At the rev-vdW-DF2 level, MgZrNi₂ (space group #71) shows an electronic DOS in a window of about ±0.4 eV centered on the Fermi energy of 0.750 states/eV per atom.
According to DFT (PBEsol), ZrTaV₂Ge₂ (space group #99) has an electronic DOS in a window of about ±0.4 eV centered on the Fermi energy of 0.493 states/eV per atom and a highest zone-center phonon frequency of the computed cell of 332.4 cm-1.
At the r2SCAN meta-GGA level, ZrTiNbGa (space group #35) shows an electronic DOS in a window of about ±0.4 eV centered on the Fermi energy of 1.040 states/eV per atom and a highest zone-center phonon frequency of the computed cell of 241.0 cm-1.
At the DFT-LDA level, Sr₂Ca₂Ru₄SiGe₃ (space group #107) (+0.8% biaxial strain in the (001) plane) shows an electronic DOS in a window of about ±0.4 eV centered on the Fermi energy of 0.437 states/eV per atom.
According to rev-vdW-DF2, AlIn₂GaPSb₃ (space group #6) has an electronic DOS in a window of about ±0.4 eV centered on the Fermi energy of 0.123 states/eV per atom.
At the r2SCAN meta-GGA level, WSi5C6 (space group C222) shows an electronic DOS in a window of about ±0.4 eV centered on the Fermi energy of 0.383 states/eV per atom.
According to r2SCAN meta-GGA, Pt6Si3Ge (space group C2/m) has an electronic DOS in a window of about ±0.4 eV centered on the Fermi energy of 0.330 states/eV per atom, a highest zone-center phonon frequency of the computed cell of 366.0 cm-1 and a Pt₃Ge₂–Pt₃Si₂ mixing energy (Cmcm endmembers as reference) of -5.753 meV atom⁻¹.
According to rVV10, Sn₂PtWS₃Se₅ (space group #6) has an electronic DOS in a window of about ±0.4 eV centered on the Fermi energy of 0.332 states/eV per atom, a G_H of 16.99 GPa, a Hill-averaged Young's modulus of 43.36 GPa, a highest zone-center phonon frequency of the computed cell of 445.0 cm-1 and an isotropic Poisson ratio (VRH) of 0.276.
According to r2SCAN+D3(BJ)-ATM, TiNbCuAl3 (space group R3m) has an electronic DOS in a window of about ±0.4 eV centered on the Fermi energy of 0.593 states/eV per atom and a Nb₂CuAl₃–Ti₂CuAl₃ mixing energy (R-3m endmembers as reference) of 14.15 meV atom⁻¹.
According to rVV10, HfNb₂O₄ (space group #141) has an electronic DOS in a window of about ±0.4 eV centered on the Fermi energy of 0.305 states/eV per atom.
At the HSE06 hybrid DFT level, Nb₁₀CoRh (space group #12) (+1.5% biaxial strain in the (100) plane) shows an electronic DOS in a window of about ±0.4 eV centered on the Fermi energy of 0.702 states/eV per atom, an energy relative to the unstrained structure of 6.330 meV atom⁻¹ and a mean in-plane stress σ_∥ (positive = tensile) of 4.041 GPa.
At the DFT (PBEsol) level, Ga₇P₃Bi₃Sb (space group #160) shows an electronic DOS in a window of about ±0.4 eV centered on the Fermi energy of 0.141 states/eV per atom.
According to WC, RuGe (space group #221) has an electronic DOS in a window of about ±0.4 eV centered on the Fermi energy of 0.244 states/eV per atom.
At the DFT (PBEsol) level, Ta₃W₆NbNi₂ (space group #71) (on the lattice of Ta3W6NbMo2) shows an electronic DOS in a window of about ±0.4 eV centered on the Fermi energy of 0.869 states/eV per atom.
According to mTASK, Ag₃Ga₃S₃Te₂Se (space group #157) has an electronic DOS in a window of about ±0.4 eV centered on the Fermi energy of 0.416 states/eV per atom.
At the HSE06 hybrid DFT level, Ta₂AlW₆Ti₃ (space group #44) shows an electronic DOS in a window of about ±0.4 eV centered on the Fermi energy of 0.689 states/eV per atom and a TaW₂Ti–AlW₂Ti mixing energy (Imm2 endmembers as reference) of 28.61 meV atom⁻¹.